We ran r2SCAN meta-GGA on BaBeBP2 (Pmc2_1) and found that its redness a* less yellowness b* is 8.

We ran r2SCAN meta-GGA on Li2Pd2Sn (R-3m) and found that its redness a* less yellowness b* is -12.

We ran GGA-PBEsol on CaZn2Al2 (I4/mmm) (wavelength: 633, thickness: 10) and found that its redness a* less yellowness b* is -9.

We ran r2SCAN meta-GGA on Li6Pt7Al16 (R-3m) and found that its redness a* less yellowness b* is -1.

When Na2Ag2Sn (R-3m) is calculated with r2SCAN meta-GGA, the redness a* less yellowness b* is -4.

We ran r2SCAN meta-GGA on Sc2Au2Sn (P4/mbm) and found that its redness a* less yellowness b* is -1.

When LiMg2Pt2P2 (P-4m2) is calculated with r2SCAN meta-GGA, the redness a* less yellowness b* is -10.

When Sc2C (discandium carbide) (P-3m1) is calculated with r2SCAN meta-GGA, the redness a* less yellowness b* is -8.

When CuMgS4 (P2_1/c) is calculated with r2SCAN meta-GGA, the redness a* less yellowness b* is 8.

When Li2NiSn2 (I41/amd) is calculated with r2SCAN meta-GGA, the redness a* less yellowness b* is 1.

When NaB2P2 (Pmm2) (wavelength: 633, thickness: 10) is calculated with GGA-PBEsol, the redness a* less yellowness b* is 29.

When CeMg2Si2-type BaPd2As2 is calculated with r2SCAN meta-GGA, the redness a* less yellowness b* is -6.

When YBC (Cmcm) is calculated with r2SCAN meta-GGA, the redness a* less yellowness b* is -15.

We ran r2SCAN meta-GGA on BaCu2Si2 (I4/mmm) and found that its redness a* less yellowness b* is 1.

When Mg2Au2Sn (P-3m1) is calculated with r2SCAN meta-GGA, the redness a* less yellowness b* is -3.

When ScCo2Ge2 (I4/mmm) (wavelength: 633, thickness: 10) is calculated with GGA-PBEsol, the redness a* less yellowness b* is 10.